DFT results

tetragonal-phase HfO₂ with space group P42/nmc (clamped to the polar phase's (101) plane at +3% biaxial strain, in its own lowest orientation) was studied in r2SCAN+rVV10 (remark: this method missed its lab check; the tetragonal cell is distorted, and is tetragonal only on average), where its ⟨ε^S⟩, static relative permittivity equals 25.2, its clamped out-of-plane static dielectric constant, with the fourfold axis tilted about 45° from the normal equals 23.1, its smallest principal component of the clamped static dielectric tensor equals 18.3, its intermediate principal low-frequency dielectric constant at constant strain, ionic plus electronic equals 27.5 and its highest principal component of the static clamped-strain permittivity equals 29.9.
A Cl atom (in Cl3W; bonded to W, and to 2 Mo of the surface; Cl-W 2.68 Å, Cl-surface Mo 2.60 to 2.68 Å) of the adsorbed product of the step WCl4* → WCl3* + Cl* (earlier: WCl5 dissociates at its bond to Cl) on Mo(110) (clean surface) (coverage 0.89 per nm²) was studied in RPBE ΔSCF on r2SCAN+rVV10 geometries (remark: not checked against measurements; the product may have lower forms), where its BE(Cl 2p3/2) + Φ(adsorbate-free surface) − BE(Cl 2p3/2, Cl bonded to H in HCl gas) equals -4.04 eV.